First-principles data

Within ωB97X-D3(BJ), gaseous Co2(CO)8⁺ (doublet, rearranged, cation of: dicobalt octacarbonyl) is found to have a R_Co–Co of 2.499 Å and a d$_{min}$(Co–C) of 1.815 Å.
thermal-mode ALD Rh on Rh(211) (precursor: Rh(CH$_2$CHCH$_2$)$_3$, co-reactant: H$_2$) (doses: 10 Pa for 2 s then 100 Pa for 10 s, with 5 s purges) was studied in a mean-field microkinetic model on optB88-vdW//rev-vdW-DF2 (worse than guessing on published processes) (remark: this model missed its lab check; every site acts as a step edge in the model; the precursor already loosens a ligand as it lands; the model has no sink for the precursor's carbon, so any that stays limits growth; self-limited growth), where its net Rh loading per cycle at T = 100 °C equals 0.90 atoms/nm², its net Rh loading per cycle at T = 300 °C equals 1.9 atoms/nm² and its net Rh loading per cycle at T = 400 °C equals 1.8 atoms/nm².
dissociative electron attachment to gas-phase AgCl(PH$_3$) yielding Cl⁻ and Ag(PH$_3$) was studied in ωB97M-V//ωB97X-D3(BJ) (remark: not checked against measurements), where its thermodynamic threshold energy at 0 K equals 0.80 eV.
F_i at the Σ3 (111)[1$\bar{1}$0] STGB in CsCl-type RuAl (solute coverage 1.62 atoms/nm²) was studied in PBEsol + Landauer transport (remark: the same calculation in r2SCAN missed its lab check on pure metals' clean boundaries; may not be converged), where its RA_doped − RA_clean equals -0.21 fΩ m², its areal resistance equals 1.29 fΩ m², its average probability of electron reflection equals 64.0 % and its conductance per area from the Landauer formula equals 0.4979 ×10¹⁵ S/m².
Within binary-encounter-Bethe (BEB) theory on Hartree-Fock orbitals with an ωB97M-V threshold, gaseous GeFBr (name: bromofluorogermylene) (remark: not checked against measurements) is found to have a total electron impact ionisation cross-section at 12 eV of 0.308 Å², a total electron impact ionisation cross-section at 15 eV of 1.47 Å², a total electron impact ionisation cross-section at 20 eV of 3.30 Å², a total electron impact ionisation cross-section at 30 eV of 5.75 Å², a total electron impact ionisation cross-section at 50 eV of 7.56 Å² and a total electron impact ionisation cross-section at 70 eV of 7.85 Å².
Within r2SCAN+rVV10, the reaction Si-O + NH3 → Si-NH2 + H-O of one molecule with one Si-O bond in a-SiOₓ (x = 1.75, Si$_{40}$O$_{70}$ model) (one site picked for a low-lying product, d(Si–O) = 1.63 Å, ∠Si–O–Si = 139°, attacked Si bound to 4 O, leaving O to 2 Si) (remark: this method missed its lab check on reaction energies; the glass is a bond-switching model) is found to have a Δ$_r$G at 25 °C and gas partial pressures of 1 bar each of 0.29 eV, a Δ$_r$G at 400 °C and gas partial pressures of 1 bar each of 0.89 eV and a Δ$_r$G at 900 °C and gas partial pressures of 1 bar each of 1.64 eV.
Within r2SCAN with spin–orbit coupling + Boltzmann transport, D022 niobium trialuminide (I4/mmm, tetragonal) (D0_22 structure) (remark: the same calculation in r2SCAN missed its lab check) is found to have a λ$_a$ at 295 K, electron mean free path from (ρλ)_a/ρ$_{ph}$,a of 34.5 nm, an electron mean free path λ along c at 295 K, from the ρλ product and the phonon-limited resistivity of 28.4 nm, a current-weighted electron mean free path along the a axis at 295 K of 45.0 nm and a current-weighted electron mean free path along the c axis at 295 K of 45.5 nm.
Au$_3$In$_2$ (P$\bar{3}$m1, trigonal) (structure optimized with r2SCAN) was studied in LAK (remark: the lattice has imaginary phonons at 295 K in one or more functionals), where its a-axis ρ₀λ figure of merit in the constant-mean-free-path approximation equals 12.3 ×10⁻¹⁶ Ω m², its (ρ₀λ)_c, constant mean free path equals 17.4 ×10⁻¹⁶ Ω m² and its ρλ product (constant mean free path, from the direction-averaged conductivity) equals 13.7 ×10⁻¹⁶ Ω m².
SiH3N(CH3)2 adsorbed on Ni-terminated δ-Ni2Si(100) (axes b < a < c) precovered with 1.3 iPr-amd per nm² (1.57 nm² cell, iPr-amd: N,N'-diisopropylacetamidinate) was studied in rev-vdW-DF2 (remark: this method missed its lab check on clean surfaces; the surface itself rearranges; the layer rearranges into a higher form than its reference, and a lower one may exist), where its adsorption energy E$_{ads}$ (negative = bound) equals -1.68 eV.
the aqueous cleavage of the Si-O bond of Si(OH)F2-OSiH3 (a cluster model of SiO2) by water (helped by H2PO4⁻) (3 further explicit waters, etchant at 1 mol/L, associative path) was studied in ωB97M-V/C-PCM//B3LYP-D4 (remark: this method missed its lab check), where its ΔG‡ of TS4 (Si–O bond scission) measured from the separated reactants at 25 °C equals 33.4 kJ mol⁻¹ and its relative free energy of the product complex (PC) at 25 °C, with the sum of the isolated reactants set to zero equals 2.0 kJ mol⁻¹.
Sn-substituted GaAs (F-43m, 3.12% Sn occupancy on the Ga site, 6.9×10²⁰ cm⁻³) (without spin-orbit coupling, periodic arrangement of neutral dopant atoms, undoped bulk r2SCAN cell dimensions) was studied in TASK on r2SCAN geometries (remark: the same calculation in HSE06 missed its lab check), where its theoretical band-gap change ΔE$_g$ for jellium electron doping of the pure host to the same carrier concentration equals -0.015 eV.
Within r2SCAN+rVV10, the etch step F2(g) → F (on a further Si and a further Si) + F (on a further Si), with the surface's Si-Si parted (the first reaction of F2 near the Ge-Si back bond of (*Si)GeF3; once the site has reacted with 2 F2; Ge in place of the reacting Si atom) on Si(100)-(2×1):F with one F on each dimer atom (1.18 nm² surface cell) (remark: the saddle may be that of another motion) is found to have a change in zero-point energy from the adsorbed state to the transition state of 0.00 eV and a ZPE correction to the transition-state energy (vs. separated reactants) of 0.02 eV.
Within transition-state theory on rev-vdW-DF2//r2SCAN+rVV10, MoCl5 adsorbed on a full inhibitor layer of trimethylamine (bound by NMe3 → C3H8N* + ½ H2; 3.3 per nm²) on bare Mo(110) (1.54 nm² cell) (remark: not checked against measurements; the inhibitors move aside, over an unknown barrier; with estimated vibrations) is found to have an activation energy for molecular desorption from the Arrhenius equation at 400 °C of 3.86 eV, a 250 °C rate constant for desorption as the intact molecule, as log10(k/s⁻¹) of -19.1, a 400 °C rate constant for desorption as the intact molecule, as log10(k/s⁻¹) of -10.8 and a 550 °C rate constant for desorption as the intact molecule, as log10(k/s⁻¹) of -5.6.
Within B3LYP-D4/C-PCM, the TS1 structure for attack of H$_3$PO$_4$ on In(OH)$_2$(H$_2$O)-NH$_2$ (a molecular model of InN) leading to In–N cleavage in water (3 further explicit waters, etchant at 1 mol/L, a path on which the metal first binds the new group; at this point: In-O forms) is found to have an In–N distance to the leaving group of 2.215 Å, an imaginary-mode frequency ν$_i$ (magnitude) of 74 cm⁻¹, an incipient In–O bond length of 2.962 Å and an angle between the incoming and leaving groups at the reaction center of 160 °.
Within binary-encounter-Bethe (BEB) theory on Hartree-Fock orbitals with an ωB97M-V threshold, gaseous AlH3(AsH3) (name: (arsine)trihydridoaluminium) (remark: not checked against measurements) is found to have a k$_{iz}$ (Maxwellian, T$_e$ = 2 eV) of 3.6e-16 m³/s, a k$_{iz}$ (Maxwellian, T$_e$ = 3 eV) of 2.9e-15 m³/s, a k$_{iz}$ (Maxwellian, T$_e$ = 5 eV) of 1.8e-14 m³/s and a k$_{iz}$ (Maxwellian, T$_e$ = 10 eV) of 8.3e-14 m³/s.
the electron-impact fragmentation of Mo(CO)₅(PF₃) gas into the positive ion Mo(CO)₅⁺ and the negative ion PF₃⁻ was studied in ωB97M-V//ωB97X-D3(BJ) (remark: not checked against measurements; far from the other functionals), where its thermodynamic threshold energy at 0 K equals 9.81 eV.
a pair of neutral O and Rh atoms in vacuum (lowest state identified, spin-unrestricted SCF) was studied in scalar-relativistic LDA (remark: unlike r2SCAN's), where its number of unpaired electrons (n$_α$ − n$_β$) at r = 1.1 Å equals 1.
Within r2SCAN+rVV10, the etch step (*NH)2(*O)Si(OH) + HF(g) + NH3(g) → (*NH)2(*O)SiF + H2O(g) + NH3(g) (HF replacing OH, with NH3 as the proton's relay) on amorphous Si$_2$N$_2$O with surface concentrations [NH$_2$] = 1.7 nm⁻², [OH] = 3.4 nm⁻² and [NH] = 3.4 nm⁻² (Si site with initial bond lengths Si-O 1.62, 1.66 Å and Si-N 1.70, 1.73 Å, breaking the 1.62 Å bond, 1.18 nm² cell) (remark: one patch of a glass that a learned potential made; one site of one small amorphous model; the saddle covers only a later part of the step; the surface is metastable, as it has a lower form; so low a frequency is only rough) is found to have a lower bound on the wavenumber of the unstable (imaginary) mode at the TS of 37 cm⁻¹.
the bcc W(110) / 12.3 C atoms per nm² / bcc W(110) junction (listed from the bottom up, close-packed rows parallel) was studied in PBEsol with spin–orbit coupling + Landauer transport (remark: the same calculation in r2SCAN missed its lab check on sharp joins of pure metals; an idealized interface), where its areal resistance equals 1.45 fΩ m², its average probability of electron reflection equals 51.9 % and its conductance per area from the Landauer formula equals 0.3589 ×10¹⁵ S/m².
Within r²SCAN, a vacancy of O in HfZrO4 (Pc) (polar orthorhombic phase, Hf and Zr in alternate (001) planes, charge -2, on the O site with 2 Hf at 2.13 to 2.25 Å and 2 Zr at 2.13 to 2.26 Å) (remark: the vacancy's electrons may be shared out unevenly) is found to have an average partial charge from Bader analysis of 2 oxygen atoms 3.6 Å away from the defect center of -1.33 e, a Bader atomic charge at a single O site (distance to defect centre: 3.9 Å) of -1.33 e and a Bader atomic charge at a single O site (distance to defect centre: 4.2 Å) of -1.33 e.
Within r2SCAN+rVV10, atomic O adsorbed on the clean RuO$_2$(110) surface (adsorbate loading of 0.85 per nm²) (remark: may include a change of the slab's magnetic state; the slab's magnetism is unchecked; the slab's magnetism is probably much exaggerated) is found to have a shortest bond from adsorbate O to surface Ru of 1.70 Å.
Within optB86b-vdW on r2SCAN geometries, Ni migration by the interstitial mechanism in TiN (Fm-3m) (remark: not checked against measurements) is found to have an activation energy for migration in three dimensions of 1.19 eV and a solution energy at the highest saddle point, relative to bulk Ni of 7.22 eV.
The reaction N-H* + Hf(NMe2)4 → N-Hf(NMe2)3* + HNMe2 (first ligand exchange) on beta-Si$_3$N$_4$ (0001) surface, 6.0 NH$_2$/nm² + 6.0 NH/nm² (1.50 nm² surface cell) was studied in r2SCAN+rVV10, where its ΔE$_{ZPE}$ of the intrinsic activation barrier (adsorbed state → TS) equals -0.11 eV, its ZPE correction to the transition state energy, referenced to the separated reactants equals -0.10 eV, its ZPE(adsorbed state before reaction) − ZPE(separated reactants) equals 0.01 eV and its ΔE$_{ZPE}$ of the overall reaction, from separated reactants to separated products equals 0.04 eV.
A vacancy on the O sublattice (VO) in IGZO (P2/m, monoclinic) (ordered cation arrangement, at the O site with 3 In and 1 Zn nearest neighbours, mean distance 2.12 Å, net magnetization 1 μB in charge state +1 and 0 μB in charge state 0, metastable structure in charge state 0) was studied in r²SCAN (remark: one charge is never the lowest (negative U); this method missed its lab check), where its trap level E$_t$ − E$_v$ (+1/0) equals 1.46 eV and its trap depth E$_c$ − E$_t$ (+1/0) equals 0.33 eV.